Computed values

Within rev-vdW-DF2, the bond scission of adsorbed Mo(OH)Cl4 that gives MoOCl4* and H* on molybdenum (110) (remark: further bonds break past the saddle) is found to have a O-H distance in the transition state (breaking bond) of 1.30 Å, a magnitude of the transition state's imaginary frequency (rigid slab) of 1472 cm-1, a net Bader charge on the adsorbate in the transition state of -2.03 e and a zero-point correction to the forward barrier of -0.20 eV. Within rev-vdW-DF2, the bond scission of adsorbed CH3OH that gives CH3O* and H* on ruthenium (10-15) is found to have a O-H distance in the transition state (breaking bond) of 1.34 Å, a magnitude of the transition state's imaginary frequency (rigid slab) of 1280 cm-1, a net Bader charge on the adsorbate in the transition state of -0.30 e and a zero-point correction to the forward barrier of -0.22 eV.